Computed values

Within LDA (VWN), nickel germanide (NiGe) in P213, cubic (cell parameters taken from RhGe) is found to have a calculated band-gap energy of 0.00 eV.